crystal; space group; system; functional; result
SrPd2ZnAl; I-4m2; (100) surface, 4.2 Å film; r2SCAN meta-GGA; calculated band gap 0.00 eV
orthorhombic MnFe6CoB4; Cmm2; point defect C_i⁰, 36-atom cell, chemical potentials of the pure elements; DFT (PBEsol); formation energy 2.77 eV